Compound & Symmetry & Case & Theory & Remark & Energy relative to the Cm order [meV/atom] \\
\hline
Zn$_{4}$Te$_{3}$S & Cm & P1 order with 46% unlike pairs & PET-OMAD-S (machine-learned potential) & - & -9.386 \\
TaVMoO$_{8}$ & P1 & P1 order with 80% unlike pairs & PBE0 & doubtful: it includes the strain energy of another functional's geometry & 0.133 \\
GeSiN$_{2}$O & P1 & P1 order with 52% unlike pairs & PW91 & doubtful: it includes the strain energy of another functional's geometry & -1.742 \\
AlGaAs$_{2}$ & Cm & - & LDA & - & -0.386 \\
Ge$_{2}$BiSbTe$_{5}$ & P1 & P1 order with 33% unlike pairs & PBE & - & 0.480 \\
SnGeSi$_{6}$ & P1 & P1 order with 67% unlike pairs & PET-OMat-S (machine-learned potential) & - & -1.011 \\
CrMoN2 & P-3m1 & P-3m1 order with 62% unlike pairs & PBE & doubtful: it includes the strain energy of another functional's geometry & 4.108 \\
NbWCN & Pmm2 & - & PBE & doubtful: it includes the strain energy of another functional's geometry & -5.056 \\
ScInN2 & I41/amd & - & WC & doubtful: it includes the strain energy of another functional's geometry & 1.886 \\
GaAl$_{2}$P$_{3}$ & Cmc2$_{1}$ & Cmc21 order with 56% unlike pairs & PBE & - & 0.589 \\
Hg2SSe & Cm & - & Stillinger-Weber (force field) & - & 1.449 \\
In3AlP3As & Amm2 & - & PET-OMAD-S (machine-learned potential) & - & 0.777 \\